Simulation summary

DD-PBE0 on HSE06 geometries run on wurtzite GaN (space group P63mc), Ni on Ga's site, charge 0, spin 3/2, about C3v symmetry, nucleus: Ga with 4 N at 1.94 to 1.96 Å, 3.17 Å from the atom with the most spin, mean of 3 alike, the higher in isotropic coupling's size of 2 such (remark: the isotropic part lacks core polarization) finished: isotropic ⁶⁹Ga hyperfine coupling a = -3.54 MHz, axial ⁶⁹Ga hyperfine coupling b (A∥ = a + 2b) = 1.09 MHz